{"formula": "Mg7RuMo16O56", "sg": "P1, triclinic", "case": "gap: HSE06, wavelength: 589, thickness: 500", "xc": "r2SCAN with independent particles and HSE06's gap, at long wavelengths", "zero-frequency IPA refractive index n(0)": 1.97, "static birefringence Δn (IPA)": 0.084}
{"formula": "KTl3Cr2V2Cl10F2", "sg": "P1, triclinic", "case": "gap: HSE06, wavelength: 589, thickness: 500", "xc": "r2SCAN with independent particles and HSE06's gap, at long wavelengths", "zero-frequency IPA refractive index n(0)": 1.83, "static birefringence Δn (IPA)": 0.067}
{"formula": "K2TaNbO6", "sg": "P4mm, tetragonal", "case": "gap: HSE06, wavelength: 589, thickness: 500", "xc": "r2SCAN with independent particles and HSE06's gap, at long wavelengths", "zero-frequency IPA refractive index n(0)": 2.13, "static birefringence Δn (IPA)": 0.063, "lab value": "KTa0.5Nb0.5O3 (alloy): refractive index 2.275 (film, at 488 nm)"}
{"formula": "Mg7HfSn7GeF48", "sg": "R3, rhombohedral", "case": "gap: HSE06, wavelength: 589, thickness: 500", "xc": "r2SCAN with independent particles and HSE06's gap, at long wavelengths", "zero-frequency IPA refractive index n(0)": 1.45, "static birefringence Δn (IPA)": 0.002}
{"formula": "LiSr4BiTe3", "sg": "Pbcm, orthorhombic", "case": "gap: HSE06, wavelength: 589, thickness: 500", "xc": "r2SCAN with independent particles and HSE06's gap, at long wavelengths", "zero-frequency IPA refractive index n(0)": 2.52, "static birefringence Δn (IPA)": 0.020}
{"formula": "AgAl27Sn14Te14", "sg": "P1", "case": "gap: own, wavelength: 1310, thickness: 500", "xc": "r2SCAN with independent particles and HSEsol's gap, at long wavelengths", "zero-frequency IPA refractive index n(0)": 3.42, "static birefringence Δn (IPA)": 0.127}